Within DFT-PBEsol, GaAuO$_2$ (R$\bar{3}$m) is found to have an elastic constant C33 of 456.5 GPa, an elastic constant C44 of 28.90 GPa, a Poisson's ratio (Hill average) of 0.349, a longitudinal speed of sound in a polycrystal of 4.940 km/s, a transverse speed of sound in a polycrystal of 2.378 km/s and an elastic Debye temperature of 348.1 K.
Cu$_2$LaSrP$_2$ (P$\bar{3}$m1) was studied in DFT-PBEsol, where its elastic constant C33 equals 132.7 GPa, its elastic constant C44 equals 52.35 GPa, its Drude plasma energy (mean over directions) equals 2.499 eV, its Drude plasma energy (in the basal plane) equals 3.011 eV, its Drude plasma energy (along c) equals 0.781 eV and its resistivity times mean free path, ρλ (mean over directions) equals 27.75 10⁻¹⁶ Ω m².
CaCsSbBr$_6$ (P312) was studied in DFT-PBEsol, where its elastic constant C33 equals 9.99 GPa, its elastic constant C44 equals 4.87 GPa, its Poisson's ratio (Hill average) equals 0.346, its longitudinal speed of sound in a polycrystal equals 2.138 km/s, its transverse speed of sound in a polycrystal equals 1.037 km/s and its elastic Debye temperature equals 100.4 K.
BiSO (I4/mmm) was studied in DFT-PBEsol, where its elastic constant C33 equals 115.6 GPa, its elastic constant C44 equals 4.88 GPa and its Poisson's ratio (Hill average) equals 0.378.
Hf4Mo (R-3m) was studied in DFT-PBEsol, where its elastic constant C33 equals 243.3 GPa, its elastic constant C44 equals 39.75 GPa, its Drude plasma energy (mean over directions) equals 3.736 eV, its Drude plasma energy (in the basal plane) equals 3.632 eV, its Drude plasma energy (along c) equals 3.935 eV and its resistivity times mean free path, ρλ (mean over directions) equals 14.11 10⁻¹⁶ Ω m².
ordered IrNiGe$_{0.5}$Si$_{0.5}$ (P4mm) was studied in DFT-PBEsol, where its elastic constant C33 equals 391.0 GPa, its elastic constant C44 equals 46.20 GPa, its Poisson's ratio (Hill average) equals 0.389, its longitudinal speed of sound in a polycrystal equals 4.977 km/s, its transverse speed of sound in a polycrystal equals 2.122 km/s and its elastic Debye temperature equals 306.9 K.
TaMoSSe3 (P3m1) was studied in rVV10, where its elastic constant C33 equals 56.38 GPa, its elastic constant C44 equals 9.21 GPa and its Poisson's ratio (Hill average) equals 0.276.
ordered Pt$_2$Ge$_{0.5}$Si$_{0.5}$ (P4/mmm) was studied in hybrid DFT (HSE06), where its elastic constant C33 equals 265.5 GPa, its elastic constant C44 equals 60.79 GPa, its Poisson's ratio (Hill average) equals 0.347, its longitudinal speed of sound in a polycrystal equals 4.492 km/s, its transverse speed of sound in a polycrystal equals 2.172 km/s and its elastic Debye temperature equals 288.8 K.
Sr3Sc2O7 (I4/mmm) was studied in DFT-PBEsol, where its elastic constant C33 equals 222.6 GPa, its elastic constant C44 equals 33.53 GPa, its Poisson's ratio (Hill average) equals 0.306, its longitudinal speed of sound in a polycrystal equals 6.359 km/s, its transverse speed of sound in a polycrystal equals 3.362 km/s and its elastic Debye temperature equals 462.0 K.
CaGe$_2$Br$_6$ (R$\bar{3}$m) was studied in rVV10, where its elastic constant C33 equals 25.26 GPa, its elastic constant C44 equals 7.32 GPa and its Poisson's ratio (Hill average) equals 0.290.
Within DFT-PBEsol, Ti4NbC4 (I4/m) is found to have an elastic constant C33 of 491.4 GPa, an elastic constant C44 of 135.6 GPa, a Poisson's ratio (Hill average) of 0.213, a longitudinal speed of sound in a polycrystal of 9.000 km/s, a transverse speed of sound in a polycrystal of 5.433 km/s and an elastic Debye temperature of 799.0 K.
Within DFT-PBEsol, PtIrScMg (P4mm) is found to have an elastic constant C33 of 244.1 GPa, an elastic constant C44 of 80.58 GPa, a Drude plasma energy (mean over directions) of 3.327 eV, a Drude plasma energy (in the basal plane) of 2.984 eV, a Drude plasma energy (along c) of 3.924 eV and a resistivity times mean free path, ρλ (mean over directions) of 27.10 10⁻¹⁶ Ω m².
Within DFT-PBEsol, Au2Ag2Al (I4/mmm) is found to have an elastic constant C33 of 138.5 GPa, an elastic constant C44 of 59.16 GPa, a Drude plasma energy (mean over directions) of 7.867 eV, a Drude plasma energy (in the basal plane) of 8.094 eV, a Drude plasma energy (along c) of 7.392 eV and a resistivity times mean free path, ρλ (mean over directions) of 9.938 10⁻¹⁶ Ω m².
Within DFT-PBEsol, ZrRuCoP2 (I-4m2) is found to have an elastic constant C33 of 370.3 GPa, an elastic constant C44 of 76.92 GPa, a Drude plasma energy (mean over directions) of 4.658 eV, a Drude plasma energy (in the basal plane) of 4.008 eV, a Drude plasma energy (along c) of 5.742 eV and a resistivity times mean free path, ρλ (mean over directions) of 12.29 10⁻¹⁶ Ω m².
Within SG4, Cd$_3$Pd$_2$ (P$\bar{3}$m1) is found to have an elastic constant C33 of 190.4 GPa, an elastic constant C44 of 18.26 GPa, a Poisson's ratio (Hill average) of 0.386, a longitudinal speed of sound in a polycrystal of 3.768 km/s, a transverse speed of sound in a polycrystal of 1.623 km/s and an elastic Debye temperature of 203.7 K.
Within DFT-PBEsol, Pt$_2$ZrO$_6$ (P$\bar{3}$1m) is found to have an elastic constant C33 of 209.6 GPa, an elastic constant C44 of 127.9 GPa, a Poisson's ratio (Hill average) of 0.323, a longitudinal speed of sound in a polycrystal of 6.012 km/s, a transverse speed of sound in a polycrystal of 3.077 km/s and an elastic Debye temperature of 456.0 K.